DFT results

* NbWO5(OH) in P1, No. 1: r2SCAN meta-GGA density 5.49 g/cm³, energy above competing phases 23 meV/atom, cohesive energy 6.06 eV/atom
* Mg3Ga4S9 in P-3m1, No. 164: r2SCAN+rVV10 density 3.29 g/cm³, energy above competing phases 9 meV/atom, cohesive energy 3.98 eV/atom
* LiTa3Au2H4 in P4/mmm, No. 123: r2SCAN meta-GGA volume 11.0 Å³/atom
* YMgPdSn in F-43m, No. 216: r2SCAN meta-GGA magnetic moment 0.00 μB/atom
* Mg5CuAg3 in P-31m, No. 162: r2SCAN meta-GGA formation energy -0.14 eV/atom
* KAu4In4 in I4/m, No. 87: r2SCAN+rVV10 density 9.27 g/cm³, energy above competing phases 57 meV/atom, cohesive energy 3.21 eV/atom, states at Fermi level 0.19 per eV per atom
* La4Y2O6Te3 in I4/mmm, No. 139: r2SCAN meta-GGA density 6.28 g/cm³, energy above competing phases 14 meV/atom, cohesive energy 6.46 eV/atom
* lanthanum monosilicide in Cmcm, No. 63: r2SCAN meta-GGA density 5.35 g/cm³, energy above competing phases -33 meV/atom, cohesive energy 5.11 eV/atom, states at Fermi level 0.46 per eV per atom [lab value: LaSi (orthorhombic, Pnma): density = 5.386 g/cm³ (X-ray density)]